| Crystal | Symmetry | Theory | Independent-particle birefringence Δn in the long-wavelength limit | Static refractive index in the independent-particle approximation | experiment |
|---|---|---|---|---|---|
| yttrium sulfide fluoride | P63/mmc, hexagonal | r2SCAN with independent particles and HSE06's gap, at long wavelengths | 0.074 | 2.08 | - |
| SrTiCl6 | R-3, rhombohedral | r2SCAN+rVV10 with independent particles and HSE06's gap, at long wavelengths | 0.002 | 1.97 | - |
| Cs2SeI6 | Fm-3m, cubic | r2SCAN+rVV10 with independent particles and r2SCAN+rVV10's gap, at long wavelengths | 0.000 | 2.89 | - |
| Nb3TeBr7 | P3m1 | r2SCAN+rVV10 with independent particles and G0W0's gap, at long wavelengths | 0.243 | 2.68 | - |
| BS2 | P21/c | r2SCAN with independent particles and HSE06's gap, at long wavelengths | 0.638 | 2.08 | - |
| Cs2PtCl4F | P4/mmm, tetragonal | r2SCAN+rVV10 with independent particles and HSE06's gap, at long wavelengths | 0.034 | 1.80 | - |
| cesium trifluoride | R-3m, rhombohedral | r2SCAN with independent particles and HSE06's gap, at long wavelengths | 0.978 | 1.81 | - |
| olivine-type Ca2SiSe4 | - | r2SCAN+rVV10 with independent particles and HSE06's gap, at long wavelengths | 0.050 | 2.20 | - |
| NaHg2InO4 | C2/m, monoclinic | r2SCAN+rVV10 with independent particles and HSE06's gap, at long wavelengths | 0.332 | 2.12 | - |
| BaCu2S2 | I4/mmm, tetragonal | r2SCAN+rVV10 with independent particles and HSE06's gap, at long wavelengths | 0.027 | 2.77 | - |
| Na3InSiS4 | P21, monoclinic | r2SCAN with independent particles and HSE06's gap, at long wavelengths | 0.082 | 2.12 | - |
| Li4Ta2O5 | Pmma, orthorhombic | r2SCAN+rVV10 with independent particles and HSE06's gap, at long wavelengths | 0.618 | 2.40 | - |
| BaSrCaSeO6 | F-43m | r2SCAN with independent particles and HSE06's gap, at long wavelengths | 0.000 | 1.89 | - |
| Sn3I8Cl12 | C2, monoclinic | r2SCAN+rVV10 with independent particles and HSE06's gap, at long wavelengths | 0.861 | 2.28 | - |
| Hg7Sb2OF14 | P1 | r2SCAN with independent particles and HSE06's gap, at long wavelengths | 0.349 | 1.89 | - |
| Ca2PI | R-3m, rhombohedral | r2SCAN+rVV10 with independent particles and HSE06's gap, at long wavelengths | 0.006 | 2.35 | - |
| Sr3SnCl8 | I4/mmm, tetragonal | r2SCAN+rVV10 with independent particles and HSE06's gap, at long wavelengths | 0.001 | 1.84 | - |
| zirconium diselenide | Fd-3m, cubic | r2SCAN with independent particles and r2SCAN's gap, at long wavelengths | 0.000 | 3.46 | - |
| BNGS | P321, trigonal | r2SCAN with independent particles and HSE06's gap, at long wavelengths | 0.037 | 1.81 | - |
| zinc-blende GaSb | F-43m | r2SCAN+rVV10 with independent particles and G0W0's gap, at long wavelengths | 0.000 | 3.68 | refractive index = 4 (zinc blende, at 1700 nm, close to bandgap wavelength) |
| RbSbB2O6 | Pmn21 | r2SCAN with independent particles and HSE06's gap, at long wavelengths | 0.041 | 1.64 | - |
| Rb2CdTiSe4 | Fddd, orthorhombic | r2SCAN with independent particles and HSE06's gap, at long wavelengths | 0.108 | 2.13 | - |
| WO(P2O7) | C2/m, monoclinic | r2SCAN+rVV10 with independent particles and HSE06's gap, at long wavelengths | 0.105 | 1.87 | - |
| K4ZnP2 | R-3m | r2SCAN+rVV10 with independent particles and HSE06's gap, at long wavelengths | 0.468 | 2.19 | - |